Calculated properties

Crystal & Case & Functional & Remark & Segregation energy from the same defect in bulk Al3Sc (negative if bound) [eV] \\
\hline
diffusion of the interstitial C along the coincidence interface of Al3Sc(111) with Ti(0001) & 1:4 coincidence cell, rotation angle 0°, Ti strained by -1.6% and -1.6% & RPBE & the same calculation in r2SCAN missed its lab check; an idealized interface; the defect probably lies lower away from the interface & -1.29 \\